PET-OMat-S (machine-learned potential) gives Pt2AgGa [P4/mmm] a formation enthalpy of -0.39 eV per atom.

r2SCAN predicts that Mg3AuAl3Si2 [P-62m] has a formation enthalpy of -0.26 eV per atom.

r2SCAN predicts that Y3GaAl2N6 [P3m1] has a formation enthalpy of -1.27 eV per atom.

HSE06 gives SrMg6Ga2 [P4/mmm] a formation enthalpy of -0.19 eV per atom.